First-principles data

With r2SCAN+rVV10, we obtain for C6H18Cl2N6Pt (P21/c) a principal EFG component Vzz at the Cl site of 19.1 ×10²¹ V/m², a η of the EFG at Cl of 0.19, a Cl quadrupolar coupling magnitude of 37.8 MHz and a highest Cl NQR frequency of 19.0 MHz.
Calculations on rhombohedral AgZn₄Al₂ (R-3m, No. 166) with DFT (r2SCAN) yield a principal EFG component Vzz at the Ag site of 4.20 ×10²¹ V/m², a η of the EFG at Ag of 0.00, a principal EFG component Vzz at the Al site of 0.55 ×10²¹ V/m², a η of the EFG at Al of 0.00, an Al quadrupolar coupling magnitude of 1.96 MHz and a highest Al NQR frequency of 0.589 MHz.
Calculations on rhombohedral TiSnTe₂ (R-3m, No. 166) with r2SCAN+rVV10 yield a principal EFG component Vzz at the Te site of 3.89 ×10²¹ V/m² and a η of the EFG at Te of 0.00.
With DFT (r2SCAN), we obtain for tetragonal Ti₂ReZn (P4/mmm, No. 123) a principal EFG component Vzz at the Ti site of 0.42 ×10²¹ V/m², a η of the EFG at Ti of 0.00, a Ti quadrupolar coupling magnitude of 2.53 MHz, a highest Ti NQR frequency of 0.542 MHz, a principal EFG component Vzz at the Re site of 14.7 ×10²¹ V/m² and a η of the EFG at Re of 0.00.
Calculations on triclinic SrHgCl₆ (P-1, No. 2) with r2SCAN+rVV10 yield a principal EFG component Vzz at the Sr site of 10.7 ×10²¹ V/m², a η of the EFG at Sr of 0.18, a Sr quadrupolar coupling magnitude of 78.8 MHz and a highest Sr NQR frequency of 13.1 MHz.
With DFT (r2SCAN), we obtain for monoclinic YRhGe₃ (P2/m, No. 10) a principal EFG component Vzz at the Y site of 2.90 ×10²¹ V/m², a η of the EFG at Y of 0.30, a principal EFG component Vzz at the Rh site of -5.01 ×10²¹ V/m² and a η of the EFG at Rh of 0.26.
Calculations on monoclinic BaCdPuO₅ (C2/c, No. 15) with r2SCAN+U yield a principal EFG component Vzz at the Ba site of 16.2 ×10²¹ V/m², a η of the EFG at Ba of 0.08, a Ba quadrupolar coupling magnitude of 92.3 MHz, a highest Ba NQR frequency of 46.2 MHz, a principal EFG component Vzz at the Cd site of 11.4 ×10²¹ V/m² and a η of the EFG at Cd of 0.89.
Calculations on bismoclite (bismuth oxychloride) with r2SCAN+rVV10 yield a principal EFG component Vzz at the Bi site of -14.3 ×10²¹ V/m², a η of the EFG at Bi of 0.00, a Bi quadrupolar coupling magnitude of 146 MHz, a highest Bi NQR frequency of 24.3 MHz, a principal EFG component Vzz at the O site of -0.37 ×10²¹ V/m² and a η of the EFG at O of 0.00.
With r2SCAN+rVV10, we obtain for monoclinic LiTlBiCl₅ (C2/c, No. 15) a principal EFG component Vzz at the Bi site of 11.5 ×10²¹ V/m², a η of the EFG at Bi of 0.23, a Bi quadrupolar coupling magnitude of 117 MHz and a highest Bi NQR frequency of 19.4 MHz.
Calculations on tetragonal SmCu₂Si₂ (I4/mmm, No. 139) with DFT (r2SCAN) yield a principal EFG component Vzz at the Cu site of -1.45 ×10²¹ V/m², a η of the EFG at Cu of 0.00, a Cu quadrupolar coupling magnitude of 7.70 MHz, a highest Cu NQR frequency of 3.85 MHz, a principal EFG component Vzz at the Si site of 1.47 ×10²¹ V/m² and a η of the EFG at Si of 0.00.
With r2SCAN+U+rVV10, we obtain for monoclinic Na₂Ag₂MnCl₆ (C2/m, No. 12) a principal EFG component Vzz at the Na site of 0.31 ×10²¹ V/m², a η of the EFG at Na of 0.32, a Na quadrupolar coupling magnitude of 0.777 MHz, a highest Na NQR frequency of 0.395 MHz, a principal EFG component Vzz at the Ag site of -2.50 ×10²¹ V/m² and a η of the EFG at Ag of 0.36.
With r2SCAN+rVV10, we obtain for monoclinic C₁₄H₁₈Cl₂N₂PdS₂ (P2₁/c, No. 14) a principal EFG component Vzz at the N site of -3.26 ×10²¹ V/m², a η of the EFG at N of 0.90, a N quadrupolar coupling magnitude of 1.61 MHz, a highest N NQR frequency of 1.57 MHz, a principal EFG component Vzz at the S site of -23.6 ×10²¹ V/m² and a η of the EFG at S of 0.76.
Calculations on monoclinic YSi₄B₁₈C (C2/m, No. 12) with DFT (r2SCAN) yield a principal EFG component Vzz at the Y site of 5.92 ×10²¹ V/m², a η of the EFG at Y of 0.41, a principal EFG component Vzz at the C site of 1.60 ×10²¹ V/m² and a η of the EFG at C of 0.02.
Calculations on orthorhombic Ba₂SmInSe₅ (Cmc2₁, No. 36) with r2SCAN+rVV10 yield a principal EFG component Vzz at the In site of 9.82 ×10²¹ V/m², a η of the EFG at In of 0.85, an In quadrupolar coupling magnitude of 183 MHz and a highest In NQR frequency of 28.7 MHz.
Calculations on Y6Pt2S (P21/c) with DFT (r2SCAN) yield a principal EFG component Vzz at the S site of -1.04 ×10²¹ V/m², a η of the EFG at S of 0.76, a S quadrupolar coupling magnitude of 1.75 MHz and a highest S NQR frequency of 0.956 MHz.
Calculations on trigonal KLiReF₆ (P-31c, No. 163) with DFT (r2SCAN) yield a principal EFG component Vzz at the F site of 10.3 ×10²¹ V/m² and a η of the EFG at F of 0.18.
Calculations on K3Mg2F7 (I4/mmm) with DFT (r2SCAN) yield a principal EFG component Vzz at the Mg site of -0.124 ×10²¹ V/m², a η of the EFG at Mg of 0.00, a Mg quadrupolar coupling magnitude of 0.594 MHz and a highest Mg NQR frequency of 0.178 MHz.
Calculations on tetragonal Hg₂SiSe₄ (I-4, No. 82) with r2SCAN+rVV10 yield a principal EFG component Vzz at the Si site of -0.38 ×10²¹ V/m², a η of the EFG at Si of 0.00, a principal EFG component Vzz at the Se site of 17.9 ×10²¹ V/m² and a η of the EFG at Se of 0.73.
With DFT (r2SCAN), we obtain for BaInGe2 (Pnma) a principal EFG component Vzz at the Ba site of -2.57 ×10²¹ V/m², a η of the EFG at Ba of 0.44, a Ba quadrupolar coupling magnitude of 14.7 MHz, a highest Ba NQR frequency of 7.56 MHz, a principal EFG component Vzz at the In site of -10.8 ×10²¹ V/m² and a η of the EFG at In of 0.23.
With DFT (r2SCAN), we obtain for hexagonal Sr₃SbBO₃ (P6₃/mmc, No. 194) a principal EFG component Vzz at the Sb site of -1.56 ×10²¹ V/m², a η of the EFG at Sb of 0.00, a Sb quadrupolar coupling magnitude of 20.4 MHz, a highest Sb NQR frequency of 6.13 MHz, a principal EFG component Vzz at the B site of 2.75 ×10²¹ V/m² and a η of the EFG at B of 0.00.
Calculations on La4GeSe3 (I4/mmm) with r2SCAN+rVV10 yield a principal EFG component Vzz at the Ge site of -2.66 ×10²¹ V/m², a η of the EFG at Ge of 0.00, a Ge quadrupolar coupling magnitude of 12.6 MHz and a highest Ge NQR frequency of 2.10 MHz.
Calculations on triclinic Y(SeO₃)F (P-1, No. 2) with DFT (r2SCAN) yield a principal EFG component Vzz at the Y site of -1.67 ×10²¹ V/m², a η of the EFG at Y of 0.99, a principal EFG component Vzz at the Se site of -35.7 ×10²¹ V/m², a η of the EFG at Se of 0.18, a principal EFG component Vzz at the F site of 3.52 ×10²¹ V/m² and a η of the EFG at F of 0.16.
With r2SCAN+U+rVV10, we obtain for triclinic RbCo₂PdBr₈ (P-1, No. 2) a principal EFG component Vzz at the Rb site of 2.79 ×10²¹ V/m², a η of the EFG at Rb of 0.34, a Rb quadrupolar coupling magnitude of 9.02 MHz, a highest Rb NQR frequency of 4.60 MHz, a principal EFG component Vzz at the Co site of -1.30 ×10²¹ V/m² and a η of the EFG at Co of 0.67.
Calculations on hexagonal La₅Pb₃I (P6₃/mcm, No. 193) with DFT (r2SCAN) yield a principal EFG component Vzz at the Pb site of 18.2 ×10²¹ V/m², a η of the EFG at Pb of 0.07, a principal EFG component Vzz at the I site of -6.64 ×10²¹ V/m², a η of the EFG at I of 0.00, an I quadrupolar coupling magnitude of 110 MHz and a highest I NQR frequency of 33.1 MHz.
Calculations on Rb4CdV5O15Cl (P4) with DFT (r2SCAN) yield a principal EFG component Vzz at the Cl site of 9.15 ×10²¹ V/m², a η of the EFG at Cl of 0.00, a Cl quadrupolar coupling magnitude of 18.1 MHz and a highest Cl NQR frequency of 9.04 MHz.
Calculations on CrMo2Te2Se4 (Pc) with r2SCAN+rVV10 yield a principal EFG component Vzz at the Cr site of -1.81 ×10²¹ V/m², a η of the EFG at Cr of 0.38, a Cr quadrupolar coupling magnitude of 6.58 MHz and a highest Cr NQR frequency of 3.37 MHz.
Calculations on monoclinic Ta₂WMo₈ (C2/m, No. 12) with DFT (r2SCAN) yield a principal EFG component Vzz at the Ta site of -4.49 ×10²¹ V/m², a η of the EFG at Ta of 0.52, a Ta quadrupolar coupling magnitude of 344 MHz, a highest Ta NQR frequency of 71.7 MHz, a principal EFG component Vzz at the W site of 1.53 ×10²¹ V/m² and a η of the EFG at W of 0.46.
With r2SCAN+rVV10, we obtain for Tl3Bi2ScSe6 (C2/m) a principal EFG component Vzz at the Bi site of -2.63 ×10²¹ V/m², a η of the EFG at Bi of 0.24, a Bi quadrupolar coupling magnitude of 26.8 MHz, a highest Bi NQR frequency of 4.45 MHz, a principal EFG component Vzz at the Sc site of 0.33 ×10²¹ V/m² and a η of the EFG at Sc of 0.76.
With DFT (r2SCAN), we obtain for cubic Y₁₂Co₆Pd (Im-3, No. 204) a principal EFG component Vzz at the Y site of -4.95 ×10²¹ V/m², a η of the EFG at Y of 0.12, a principal EFG component Vzz at the Co site of 5.38 ×10²¹ V/m², a η of the EFG at Co of 0.63, a Co quadrupolar coupling magnitude of 54.6 MHz and a highest Co NQR frequency of 11.2 MHz.
With DFT (r2SCAN), we obtain for tetragonal TmRh₄B₄ (P4₂/nmc, No. 137) a principal EFG component Vzz at the Rh site of -2.98 ×10²¹ V/m², a η of the EFG at Rh of 0.47, a principal EFG component Vzz at the B site of -0.43 ×10²¹ V/m², a η of the EFG at B of 0.44, a B quadrupolar coupling magnitude of 0.422 MHz and a highest B NQR frequency of 0.218 MHz.
Calculations on monoclinic Ba₂ZnF₆ (P2₁/c, No. 14) with DFT (r2SCAN) yield a principal EFG component Vzz at the Ba site of -5.64 ×10²¹ V/m², a η of the EFG at Ba of 0.68, a Ba quadrupolar coupling magnitude of 32.2 MHz, a highest Ba NQR frequency of 17.3 MHz, a principal EFG component Vzz at the Zn site of 2.84 ×10²¹ V/m² and a η of the EFG at Zn of 0.53.
With DFT (r2SCAN), we obtain for monoclinic Eu₂InNbO₆ (P2₁/c, No. 14) a principal EFG component Vzz at the Eu site of -10.3 ×10²¹ V/m², a η of the EFG at Eu of 0.14, a Eu quadrupolar coupling magnitude of 225 MHz, a highest Eu NQR frequency of 67.3 MHz, a principal EFG component Vzz at the In site of -1.23 ×10²¹ V/m² and a η of the EFG at In of 1.